Crystal & Space group & System & Functional & Remark & Result \\
\hline
InGa$_{3}$TeSe$_{3}$ & P1 & $\mathrm{V_{Ga}}^{0}$ defect (site 1 of 6), 32 atoms per supercell, pure elements as reference & HSE06+D3(BJ) & doubtful: it includes the strain energy of another functional's geometry & energy of formation 2.5 eV \\
La2NiSn4 & Amm2 & (110) surface, 6.4 Å film & GGA-PBEsol & - & work function Φ 3.7 eV \\
HfNi2Si2 & P4/nmm & neutral Ni vacancy (5-fold site), 40-atom cell & GGA-PBEsol & - & density of states within about 0.4 eV of the Fermi energy 0.486 states/eV per atom \\
SrS$_{2}$O$_{6}$ (strontium dithionate) & R3 & isolated sheet, 2-layer & rVV10 & - & calculated bandgap 5.1 eV \\
YPdNiIn & - & (110) film, about 9 Å thick & r²SCAN & - & work function Φ 3.4 eV \\
La$_{2}$Rh$_{4}$NiAs$_{3}$ & C222 & $\mathrm{Au_{Rh}}$ defect (site 2 of 3), 1/12 substitution & AM05 & doubtful: it includes the strain energy of another functional's geometry & substitutional energy 1.3 eV \\
TaW4Ir5 & P4/mmm & (110) surface, 5.9 Å film & optB88-vdW & doubtful: it includes the strain energy of another functional's geometry & surface formation energy 3.6 J m-2 \\
ordered In$_{0.25}$Al$_{0.75}$Sb (11$\bar{2}$0) & R3m & film thickness 8.8 Å & GGA-PBEsol & - & VBM depth below vacuum 4.8 eV \\